DFT results

rearranged form of bare monoclinic HfO2(001), then modified (added HCl: 0.9 per nm²), recoil ejection of Cl from the surface, single trajectory, Cl bonded to 2 Hf atoms of the slab and 0.86 Å lower than the highest atom, given 6.909 eV of kinetic energy along the outward normal, 1.06 nm² supercell, T = 0 K / r2SCAN molecular dynamics (remark: the fragment may still share charge with the slab where its flight was stopped) / maximum restoring force on the Cl atom 1.92 eV/Å / displacement of Cl along the outward surface normal at the maximum restoring force 1.13 Å / polar emission angle as the Cl comes clear of the surface 8 deg / E∥ of Cl as it clears the surface 0.03 eV / lattice kinetic energy as the departing Cl atom clears the slab 0.57 eV / largest substrate-atom displacement u_max at the instant the emitted Cl gets clear 1.54 Å